First-principles data

Task: estimate the HSE06 result for a defect pair of a Mg atom occupying an Al lattice site and an O atom occupying a N lattice site in wurtzite aluminum nitride (space group P6_3mc) (charge +1, spin 1/2, about Cs symmetry, nucleus: N with 3 Al at 1.91 Å and 1 Mg at 2.21 Å, with the most spin).
Answer: isotropic ¹⁴N hyperfine coupling a 15.5 MHz, axial ¹⁴N hyperfine coupling b (A∥ = a + 2b) 29.5 MHz, quadrupole coupling eQVzz/h of ¹⁴N 5.05 MHz, field-gradient asymmetry η 0.02, net spin on the atom (in its Voronoi cell) 0.623 electrons and net s spin on the atom (in its PAW sphere) 0.014 electrons

Task: estimate the r²SCAN on HSE06 geometries result for a defect pair of a Be atom occupying a B lattice site and a missing N atom in zincblende boron nitride (charge -1, spin 1/2, about Cs symmetry, nucleus: N with 4 B at 1.54 to 1.57 Å, 4.08 Å from the atom with the most spin, mean of 2 alike) (remark: in a test radical the isotropic part was over 25% off the all-electron value).
Answer: isotropic ¹⁴N hyperfine coupling a 11.3 MHz and axial ¹⁴N hyperfine coupling b (A∥ = a + 2b) 1.14 MHz